Simulation summary

an OH adlayer on Al-terminated D0₂₃ ZrAl₃(110) (supercell area of 1.47 nm²) was studied in rev-vdW-DF2 (remark: the surface itself rearranges), where its WF at 10.2 per nm² equals 2.61 eV, its mean Bader charge per adsorbate at 10.2 per nm² equals -0.93 e, its WF at 12.2 per nm² equals 2.67 eV, its mean Bader charge per adsorbate at 12.2 per nm² equals -0.91 e, its WF at 14.3 per nm² equals 2.61 eV and its mean Bader charge per adsorbate at 14.3 per nm² equals -0.89 e.

Within ωB97M-V/SMD//B3LYP-D4, the fourth transition state in the aqueous cleavage of the Si-O bond of Si(NH2)3-OSiH3 (a cluster model of silicon oxynitride) by HF2⁻ with NH4⁺ (3 further explicit waters, etchant at 1 mol/L, its parts already together, associative path; at this point: Si-O breaks and H transfer) is found to have a Wiberg index of the scissile Si–O bond to the leaving group of 0.07, a q_IAO(central Si) of 1.84 e and a q_IAO(leaving O) of -0.92 e.

Within DD-PBE0 on HSE06 geometries, a silver dopant on a zinc site next to a sodium dopant on a zinc site in wurtzite ZnO (charge -1, spin 1/2, about Cs symmetry, nucleus: O with 3 Zn at 1.94 to 1.95 Å and 1 Ag at 2.26 Å, 2.26 Å from the atom with the most spin, mean of 2 alike) (remark: sensitive to the k-mesh; the sign means little, as η is near 1) is found to have a C_Q(¹⁷O) of -0.98 MHz.

Within G₀W₀@r²SCAN + r²SCAN relaxation energies, a molybdenum dopant on a zinc site in Zn₂SnO₄ (#91) (substitutional site 4a, coordination number 6 with O ligands, mean bond length at the site 2.13 Å) (remark: a lower state may be missing; less sure for a partly filled d or f shell; an unsure finite-size correction; the host's gap may be too narrow; not converged with the cell's size; not checked against measurements) is found to have a charge-state transition level (4+/3+) referenced to the VBM of 0.82 eV.

A zinc dopant on a hafnium site in HfZrO₄ (#7) (μ_tot(q = -1) = 1 μB, μ_tot(q = -2) = 0 μB) was studied in DD-r²SCAN (remark: one charge is never the lowest (negative U); the carrier changes its orbital on the way; the host also self-traps holes; such barriers missed their lab check, and real ones can be far lower), where its Marcus barrier for hole capture in charge state -2 equals 0.00 eV.

Within r²SCAN+rVV10 on rescaled r²SCAN geometries, Cᵢ diffusion in WSi₂ (#139) (remark: not checked against measurements) is found to have an activation barrier for 3D migration neglecting zero-point vibrational energy of 0.93 eV and a migration energy E_m for three-dimensional diffusion including r2SCAN ZPE of 0.86 eV.

Within r²SCAN-D4//ωB97X-D3(BJ), gaseous Ni(PH3) (name: (phosphine)nickel) (remark: not checked against measurements; the double hybrid and the other functionals disagree; this method's vertical and adiabatic electronic energies are in an impossible order, so at least one is poor) is found to have an EA (vertical) of 0.45 eV.

The reaction O-H* + TiCl4 → O-TiCl3* + HCl (first ligand exchange) on Ge(100)-2×1 covered by OH and H (one each per dimer), same-side OH arrangement along the dimer row (1.28 nm² supercell) was studied in HSE06-D3(BJ)//r²SCAN+rVV10 (remark: not checked against measurements), where its ΔE_ads before reaction (negative if bound) equals -1.28 eV, its overall reaction energy, from separated reactants to separated products equals -0.70 eV, its energy change from separated reactants to products still adsorbed on the surface equals -0.99 eV and its energy of desorption of the gaseous product equals 0.29 eV.

A B atom (bonded to 4 H and B; 1.8 Å above the adsorbate-free surface's top heavy atom) of intact adsorbed B2H6 on pristine (001) facet of m-HfO₂ (surface coverage 0.95 nm⁻²) was studied in HSE06 ΔSCF on r²SCAN+rVV10 geometries (remark: not checked against measurements; the surface is metastable, as it has a lower form; at best metastable, as a reacted form is lower; a bond of the surface opens), where its ΔBE(B 1s) vs. B bonded to 4 H and B in B₂H₆(g) equals -0.35 eV.

A chlorine dopant on a carbon site next to a gallium dopant on a silicon site in 4H-SiC (4H polytype, charge -1, spin 1/2, on the hexagonal site of C and the hexagonal site of Si, about C1 symmetry, nucleus: C with 4 Si at 1.83 to 1.89 Å, 1.83 Å from the atom with the most spin) was studied in DD-PBE0 on HSE06 geometries, where its isotropic HFCC for ¹³C equals 21.4 MHz, its dipolar ¹³C hyperfine coupling constant T (A∥ = a_iso + 2T) equals 2.79 MHz and its Voronoi spin population of the atom equals 0.033 electrons.

The ligand transfer F* + AlCl2(CH3) → Cl* + AlFCl(CH3), which hands Cl to a top Zr atom (originally bonded to 5 F and 3 O) on F-terminated m-ZrO₂(-111) (18.0 F nm⁻²) (1.33 nm² supercell) was studied in rev-vdW-DF2//r²SCAN+rVV10 (remark: not checked against measurements; the starting site has a lower form; the surface is metastable, as it has a lower form), where its adsorption energy of the reactant in the initial state, negative when bound equals -1.14 eV, its net reaction energy including product desorption, relative to the separated reactants equals 0.14 eV, its reaction energy with products still adsorbed, relative to the separated reactants equals -1.11 eV and its ΔE_des of the gaseous product equals 1.25 eV.

Within PBE0-D3(BJ) on r²SCAN+rVV10 geometries, the reaction P=O + HCl → P(Cl)-OH of one molecule with one P=O bond in BPSG dielectric containing three boron and two phosphorus atoms per 14 silicon atoms (represented by Si₂₈B₆P₄O₇₅) (at one typical double bond, 1.45 Å long, between O bonded to 1 P in all and the attacked P, whose O ligands lie at 1.45, 1.57, 1.57 and 1.58 Å) (remark: barely checked against measurements; the glass is a bond-switching model; probably about 0.2 eV too low, to judge by coupled cluster on molecules) is found to have a saddle-point energy (isolated molecule + pristine glass taken as zero) of 0.94 eV and a barrier height from the molecule's lowest-energy configuration adjacent to the bond of 1.49 eV.

Within optB88-vdW on rev-vdW-DF2 geometries, an ordered monolayer of the thiol C6H5F9S (R-SH → RS* + ½ H2, R = 1H,1H,2H,2H-perfluorohexyl) on bare Au(111) (2.75 molecules per nm², 1 per cell) (remark: this kind of calculation missed its lab check; without the metal adatoms that real thiolates bind; such changes were mostly too negative; noisy by about 0.05 eV; without the herringbone reconstruction) is found to have a Φ_coated − Φ_uncoated of -0.29 eV.

Within r²SCAN+rVV10, a free-standing (110) film of 4 cation layers cut from rutile (P42/mnm) TiO2 (2×1 cell, with 1 × (O replaced by 2 Cl) on each face per 38 Å² cell) (remark: not checked against measurements) is found to have an average net cation charge from Bader analysis in cation layer 1 from the surface, mean of both surfaces of 2.30 e and an average net cation charge from Bader analysis in cation layer 2 from the surface, mean of both surfaces of 2.35 e.

Within r²SCAN+rVV10//rev-vdW-DF2, the reaction Ru(C6H6)(tmm)* → Ru(CH2C(CH)CH2)(C6H6)* + H* on Ru(0001) precovered with 10.1 H per nm² (1.59 nm² cell, tmm: trimethylenemethane) (remark: the same calculation in rev-vdW-DF2 missed its lab check on clean surfaces' barriers; the search may have missed a lower arrangement of the layer) is found to have an activation energy from the adsorbed reactant of 0.70 eV and a change in transition-state energy from the clean surface, with both energies relative to the gas of 0.27 eV.

Within DD-RSH-CAM, a niobium dopant on a zinc site in zinc-blende ZnSe (#216) (remark: a charge may not be stable) is found to have a max. stable charge state q of 3 e.

A Ga atom (bonded to 5 O; 2.87 Å from the defect) at interstitial H (charge -1; as a hydroxyl; nearest metals Ga at 2.4 Å, In at 2.6 Å, Ga at 2.7 Å, Ga at 2.9 Å and Ga at 2.9 Å) in amorphous In-Ga oxide (In:Ga = 1:5) was studied in HSE06 on r²SCAN geometries (remark: such values missed their lab check; a learned potential made the glass; metals trap two of the electrons, and in HSE06 such forms are almost never as stable as charge +1), where its ⁷¹Ga QCC (C_Q) equals 13.9 MHz.

densified glassy SiO₂ with a single Ir interstitial (charge state 0, averaged over cells) was studied in DD-PBE0 on r²SCAN geometries (remark: not checked against measurements; the glass is a bond-switching model), where its migration barrier over 10 Å from the lowest-energy site equals 2.09 eV.

gaseous TaH2Cl2 (name: dichlorodihydridotantalum) was studied in G0W0@ωB97X-D3(BJ)//ωB97X-D3(BJ) (remark: not checked against measurements), where its binding energy of the occupied level numbered 7 from the HOMO, degenerate sets counted once equals 13.6 eV, its binding energy of the occupied level numbered 8 from the HOMO, degenerate sets counted once equals 14.6 eV and its binding energy of the occupied level numbered 9 from the HOMO, degenerate sets counted once equals 25.3 eV.

the first intermediate in the aqueous cleavage of the Si-Si bond of Si(OH)2-Si on an edge of a ten-atom cage cut from silicon and capped with H, as on a (100) face (a cluster model of silicon) by water (helped by H3PO4) (3 further explicit waters, etchant at 1 mol/L, associative path; at this point: adduct) was studied in ωB97M-V/SMD//B3LYP-D4, where its Si-Si WBO (bond to leaving group) equals 0.79, its q_IAO(central Si) equals 1.19 e and its q_IAO(leaving Si) equals -0.14 e.

Within r²SCAN+rVV10, the etch step (*Ge)2(*SiH)Ge• + CF4(g) → (*Ge)2(*SiH)GeF + CF3(g) (the dangling bond taking F from CF4) on Si₀.₅Ge₀.₅(100)-2×1 with one H saturating the dangling bond of each dimer atom (cell area 1.22 nm²) (remark: one random arrangement of the alloy) is found to have a final-state length of the newly formed Ge–F bond of 1.77 angstrom.

HF₂⁻ cleavage of Si-O in Si(C₆H₅)(OH)₂-OSiH₃(aq), a cluster model of a low-κ film or a silane monolayer (1 M etchant, 3 more waters treated explicitly, associative channel) was studied in PBE0-D3(BJ)/SMD//B3LYP-D4 (remark: this method missed its lab check), where its ΔG‡ at 25 °C (maximum rise in G from the reactants or any prior minimum) equals 50.7 kJ/mol and its log10(k_Eyring/s⁻¹) per bond at 25 °C with 1 mol/L etchant equals 3.9.

a free-standing (110) film of 4 cation layers cut from rutile (P42/mnm) SnO2 (2×1 cell, with 1 × (O replaced by 2 Cl) on each face per 43 Å² cell) was studied in one-shot HSE06 on r²SCAN+rVV10 orbitals and geometries (remark: not checked against measurements; the k-mesh can miss a band edge), where its ionisation energy I (mean of top and bottom faces) equals 8.81 eV, its depth of the conduction band minimum below the vacuum level, averaged over both faces equals 6.32 eV and its theoretical energy band gap (counting any surface states) equals 2.49 eV.

Within rev-vdW-DF2, C₂H₄/Cu(100), clean surface (adsorbed without dissociation, 0.99/nm²) (remark: the same calculation in r2SCAN+rVV10 missed its lab check) is found to have an adsorption energy E_ads (negative = exothermic) of -0.55 eV.

Within LAK on r²SCAN geometries, an O atom (bonded to 1 In and 3 Ga; 3.03 Å from the defect) at interstitial H (charge +1; as a hydroxyl; nearest metals Ga at 2.5 Å, In at 2.9 Å, In at 2.9 Å, Ga at 3.0 Å and Ga at 3.2 Å) in amorphous In-Ga oxide (In:Ga = 1:2) (remark: such values missed their lab check; a learned potential made the glass; the structure isn't a minimum in HSE06) is found to have a ¹⁷O quadrupole coupling constant (C_Q) of -1.54 MHz.

Within DD-PBE0 on HSE06 geometries, a carbon dopant on an aluminum site next to an yttrium dopant on an aluminum site in sapphire (Al₂O₃) (charge 0, spin 1/2, about C1 symmetry, nucleus: Al with 6 O at 1.78 to 2.18 Å, 3.16 Å from the atom with the most spin, mean of 2 alike) (remark: the isotropic part lacks core polarization) is found to have an isotropic hyperfine parameter a for ²⁷Al of 13.5 MHz and a ²⁷Al anisotropic hyperfine constant b (A∥ = a + 2b) of 1.34 MHz.

atomic N adsorbed on TiN(111), with a full layer of F in the places of the next N (coverage of 1.08 nm⁻²) was studied in vdW-DF2 (remark: an idealized termination; a bond of the surface opens), where its minimum N-Ti distance between adsorbate N and surface Ti equals 1.78 angstrom.

Within PBEsol on HSE06 geometries, a magnesium dopant on a silicon site next to a copper interstitial in α-quartz SiO₂ (charge +2, spin 3/2, about C1 symmetry, nucleus: Mg with 4 O at 1.91 to 1.95 Å, part of the defect, 1.95 Å from the atom with the most spin) is found to have a Voronoi spin population of the atom of -0.002 electrons.

Within HSE06 on r²SCAN geometries, an O atom (bonded to 3 In and 1 Zn; 2.85 Å from the defect) at an O vacancy holding two H (charge +2; as one H on metal and a hydroxyl; the missing O was bonded to 2 In and 2 Zn; nearest metals Zn at 2.2 Å, In at 2.2 Å, Zn at 2.3 Å, In at 2.6 Å and In at 2.9 Å) in indium zinc oxide (amorphous, 2 In per 1 Zn) (remark: such values missed their lab check; a learned potential made the glass; includes a lasting rearrangement of the glass) is found to have a ¹⁷O quadrupole coupling constant (C_Q) of -4.06 MHz.

formation of adsorbed HF from RuF* and H*, leaving Ru*, on Al/Ru-terminated RuAl(110) was studied in rev-vdW-DF2 (remark: the saddle is only one stage's, and another may be higher; DFT didn't follow the whole path), where its Ru–F distance in the transition state, breaking bond equals 2.14 angstrom, its F-H bond length in the transition state (forming bond) equals 1.30 angstrom, its rigid-slab imaginary frequency at the first-order saddle point, given as a positive number equals 1079 cm^-1, its q_ads(TS), net Bader charge equals -0.78 e and its zero-point energy correction to the forward activation energy equals -0.08 eV.

Within hybrid DFT (HSE06), an iridium dopant on a magnesium site in Mg₃CdTe₄ (#215) (alloy with an ordered atomic arrangement) is found to have a lowest stable net charge of -1 e.

Within TASK, a near-interface V_Ga at Al₂SiO₅/GaN(0001) (1.5 Å into the GaN from interface 2 (N-face (000-1) GaN against Al₂SiO₅), site bonded to 4 N) (remark: one site in one model; the defect moves or rebonds away from this site; the same calculation in HSE06 missed its lab check) is found to have a +2/+1 trap level above the GaN valence band edge of 1.27 eV and a +1/-1 trap level above the GaN valence band edge of 1.31 eV.